First-principles data

| compound | system | functional | result |
|---|---|---|---|
| gaseous GeClBr3⁻ | doublet, anion of: tribromochlorogermane | ωB97X-D3(BJ) | Ge–Cl separation 2.210 Å; shortest center-to-ligand Ge-Br distance 2.380 Å; maximum Ge–Br distance (central atom to ligand) 2.508 Å; smallest angle between two Ge–Br bonds at the same Ge atom 103 °; largest Br–Ge–Br bond angle 141 °; Br–Ge–Cl angle 101 ° |
| saddle point for the gas-phase GeCl₄ + Al(CH₃)₃ → GeCl₃CH₃ + Al(CH₃)₂Cl ligand-exchange reaction | singlet path | ωB97X-D3(BJ) | r_Ge–Cl (breaking bond) 2.22 Å; Mayer bond index of the breaking Ge···Cl bond 0.76; r_Al–C (breaking bond) 2.04 Å; Mayer bond index of the breaking Al···C bond 0.73; Ge-C distance (forming bond) 2.50 Å; Mayer bond order of the forming Ge-C bond 0.41 |